DFT results

Crystal & Symmetry & Functional & net magnetic moment μ [μB per atom] \\
\hline
bcc tantalum & - & HSE06+D3 & 0.00 \\
UB2 & P6/mmm & DFT-r2SCAN & 0.41 \\